Q: What does r²SCAN+rVV10 give for In3GaBi2 (Pmc21)?
A: The bandwidth of hyperbolic dispersion is 0.00 eV and the interband ε_2 averaged over 800–2500 nm is 82.